{"compound": "Cd2HgSe2Te", "space_group": "Cm", "system": "(010) surface, 8.8 Å film", "method": "SG4", "theoretical lowest direct band-gap energy E_dir [eV]": 1.103}
{"compound": "lutetium polonide (LuPo)", "space_group": "Fm-3m", "method": "DFT (PBEsol)", "DOS near EF (about ±0.2 eV) [states/eV per atom]": 0.676, "average electron speed at the Fermi level [10⁵ m/s]": 6.878}
{"compound": "Al5Ti (010) surface", "space_group": "C2/m", "system": "thickness t = 8.5 Å", "method": "HSE06 hybrid DFT", "work function Φ [eV]": 3.89}
{"compound": "Ti2TaAg3Al6", "space_group": "I4mm", "system": "neutral Ti-on-Ta antisite, 48-atom cell", "method": "r2SCAN meta-GGA", "DOS near EF (about ±0.4 eV) [states/eV per atom]": 0.603}
{"compound": "GaRh5Mg2B2", "space_group": "P4/mbm", "system": "lead on the gallium site, 1 of 4 replaced", "method": "r2SCAN meta-GGA", "unit-cell parameter a [Å]": 9.417, "c [Å]": 2.926, "average distance from the impurity site to the 8 nearest atoms [Å]": 2.669, "relative change in volume per atom [%]": 2.319}
{"compound": "Hf2TiN2", "space_group": "C2/m", "system": "O substituting for N (next to 5 Hf and 1 Ti), 1 in 12", "method": "HSE06 hybrid DFT", "DOS near EF (about ±0.4 eV) [states/eV per atom]": 0.297}
{"compound": "PtIr8 (101) surface", "space_group": "I4/mmm", "system": "thickness t = 6.9 Å", "method": "r2SCAN meta-GGA", "surface energy [J m⁻²]": 2.99}
{"compound": "CuMnY2C", "space_group": "P4/mmm", "system": "neutral copper-on-manganese antisite defect, 30-atom supercell, referenced to the pure elements", "method": "r2SCAN meta-GGA", "remark": "not the ground state", "formation energy [eV]": 0.24}